DFT results

An N atom (bonded to H, C and Si; one of 2 alike) of intact adsorbed SiH2(NHtBu)2 on fluorinated monoclinic HfO2(-111), with 18.3 F per nm² (coverage 0.76 per nm²) was studied in r2SCAN+rVV10 (remark: the surface is metastable, as it has a lower form; a bond of the surface opens), where its bond distance R(N–H) equals 1.01 Å, its bond distance R(N–C) equals 1.49 Å, its bond distance R(N–Si) equals 1.70 Å and its height h above the top non-H atom of the adsorbate-free slab equals 1.4 Å.
Within r2SCAN+rVV10, an N atom (bonded to H and 2 C, and to Rh of the surface) of intact adsorbed HNEt2 on adsorbate-free Rh(111) (coverage 1.01 per nm²) is found to have a bond distance R(N–H) of 1.02 Å, a length of the shortest nitrogen–carbon bond of 1.48 Å, a maximum N–C bond length of 1.49 Å, a d(N–Rh_surf) of 2.16 Å and a height h above the top non-H atom of the adsorbate-free slab of 2.3 Å.